{"formula": "Mo3IrPtAl3", "sg": "R3", "xc": "PBEsol", "average volume per atom [Å³ per atom]": 14.8}
{"formula": "Pt2FePd", "sg": "Imm2, no. 44", "xc": "EAM (force field)", "average volume per atom [Å³ per atom]": 13.7}
{"formula": "Sr4Ir4Ga2SiGe", "sg": "I4mm", "xc": "PET-OMAD-S (machine-learned potential)", "average volume per atom [Å³ per atom]": 22.6}
{"formula": "Zr8Fe2InGa5", "sg": "I4/mmm, no. 139", "xc": "r²SCAN+rVV10", "average volume per atom [Å³ per atom]": 18.2}
{"formula": "V5B6", "sg": "Cmmm, no. 65", "xc": "PET-OMAD-S (machine-learned potential)", "average volume per atom [Å³ per atom]": 8.5}
{"formula": "Li2SOH2", "sg": "Pmn21, no. 31", "xc": "MACE-MPA-0 (machine-learned potential)", "average volume per atom [Å³ per atom]": 11.9}
{"formula": "KPbTa2O6", "sg": "Fm-3m", "xc": "PBEsol", "average volume per atom [Å³ per atom]": 12.9}
{"formula": "Ag12In3Sn", "sg": "P4/mmm, no. 123", "xc": "PET-OMat-S (machine-learned potential)", "average volume per atom [Å³ per atom]": 19.1}